DFT results

We ran MACE-MPA-0 (machine-learned potential) on Mn3Bi (Cmcm) and found that its lowest ω_opt(Γ) (< 0 if imaginary) is 58.38 1/cm.
We ran r2SCAN meta-GGA on Y2CoAgO6 (R-3) and found that its density is 6.253 g/cm³, its avg. NN distance rNN is 1.986 Å, its a is 5.625 Å, its lattice constant c is 12.81 Å and its Ag-site bond length averaged over the 6 nearest neighbours is 2.193 Å.
When ZnAlPSe (R3m) is calculated with optPBE-vdW, the θD^el is 367.8 K.
When cubic molybdenum manganese iridium germanide MoMnIrGe (F-43m, cubic) (+1% uniaxial strain along [001]) is calculated with r2SCAN meta-GGA (remark: doubtful), the electronic DOS in a window of about ±0.2 eV centered on the Fermi energy is 0.316 states/eV per atom, the Fermi velocity averaged over the Fermi surface is 3.169 10⁵ m/s, the spin polarisation of the electronic states near the Fermi level is 80.36 %, the max. atomic spin moment ms is 3.277 μ_B, the orbital moment m_orb of the most strongly magnetic element is 0.048 μ_B and the total energy per atom referenced to zero strain is 0.905 meV/atom.
We ran r2SCAN meta-GGA on monoclinic niobium tantalum carbide NbTa3C2 (C2/m, monoclinic) and found that its atomic volume is 13.9 A^3/atom.
When trigonal scandium indium nitride ScInN2 (P3m1, trigonal) is calculated with SevenNet-l3i5 (machine-learned potential), the lowest ω_opt(Γ) (< 0 if imaginary) is 62.90 1/cm.
When rhombohedral GaAl2B2Sb5 (R3m, rhombohedral) is calculated with r2SCAN meta-GGA, the E_form is 0.16 eV/atom.
When monoclinic Sn2Ge2SeTe3 (Pm, monoclinic) (-1.6% uniaxial strain along [010]) is calculated with EV93, the theoretical direct band gap is 0.689 eV.